Computed values

## RuIrNiCu (Pmm2), (110) surface, 4.4 Å film
PBE results
surface energy: 2.01 J m-2

## cadmium beryllium selenide (CdBe4Se5) (No. 119), (100) slab, 7.4 Å film
MACE-MPA-0+D3(BJ) (machine-learned potential) results
surface energy: 0.61 J m-2

## orthorhombic nickel monosilicide (No. 62), (100) slab, 10.3 Å film
PBE results
surface energy: 2.08 J m-2

## MoN (molybdenum mononitride) (No. 194), (10-10) slab, 7.4 Å film
PBE results
surface energy: 2.01 J m-2

## lithium palladium oxide (Li2PdO2) (No. 71), (010) slab, 3.8 Å film
r2SCAN results
surface energy: 0.72 J m-2

## Li5In4 (P-3m1), (0001) surface, 8.8 Å film
PET-OMat-S (machine-learned potential) results
surface energy: 0.48 J m-2

## perovskite yttrium chromite, (100) slab, 5.6 Å film
r2SCAN results
remark: not the ground state; doubtful: it includes the strain energy of another functional's geometry
surface energy: 1.70 J m-2

## tantalum niobium vanadium carbide (TaNb3V2C6) (No. 12), (100) slab, 4.6 Å film
r2SCAN results
remark: doubtful: it includes the strain energy of another functional's geometry
surface energy: 3.25 J m-2

## rhombohedral antimony (No. 166), (0001) slab, 7.4 Å film
LDA results
surface energy: 0.32 J m-2

## Hg5Se4Te (No. 119), (100) slab, 4.4 Å film
r2SCAN results
surface energy: 0.14 J m-2

## NbAs (niobium arsenide) (No. 109), (100) slab, 5.2 Å film
PET-OMAD-S (machine-learned potential) results
surface energy: 2.42 J m-2

## Sb2SeTe2 (No. 12), (010) slab, 4.2 Å film
PBE results
remark: doubtful: it includes the strain energy of another functional's geometry
surface energy: 0.24 J m-2

## K2PbSiTe4 (C2/m), (010) surface, 6.3 Å film
PBE results
surface energy: 0.11 J m-2

## ferroelectric lithium niobate, (11-20) slab, 7.7 Å film
PBE results
remark: doubtful: it includes the strain energy of another functional's geometry
surface energy: 1.02 J m-2

## potassium yttrium sulfide (KYS2) (No. 166), (11-20) slab, 4.1 Å film
PBE results
surface energy: 0.48 J m-2

## MgCd2Te3 (P3m1), (11-20) surface, 4.6 Å film
SevenNet-0 (machine-learned potential) results
surface energy: 0.17 J m-2

## chalcopyrite CuGaSe2 (I-42d), (110) surface, 8.1 Å film
PBE+D3 results
surface energy: 0.59 J m-2

## HfMoAs4 (Cm), (010) surface, 10.1 Å film
PBE results
remark: doubtful: it includes the strain energy of another functional's geometry
surface energy: 1.39 J m-2

## ZnSnAsSb (R3m), (11-20) surface, 4.3 Å film
PBEsol results
surface energy: 0.46 J m-2

## Ge5STe4 (Cm), (010) surface, 8.3 Å film
LDA results
remark: doubtful: it includes the strain energy of another functional's geometry
surface energy: 0.43 J m-2

## scandium gold germanide (ScAuGe) (No. 129), (100) slab, 9.5 Å film
PET-OMAD-S (machine-learned potential) results
surface energy: 0.90 J m-2

## InGaPSb (No. 156), (11-20) slab, 8.4 Å film
PET-MAD-S 1.6 (machine-learned potential) results
surface energy: 0.28 J m-2

## eta-Hf3N2, (11-20) slab, 8.0 Å film
PBE results
surface energy: 2.41 J m-2

## thortveitite-type cadmium pyroarsenate, (110) slab, 5.5 Å film
SevenNet-0 (machine-learned potential) results
remark: doubtful: the cell's symmetry or starting geometry may have kept it from a lower structure
surface energy: 0.47 J m-2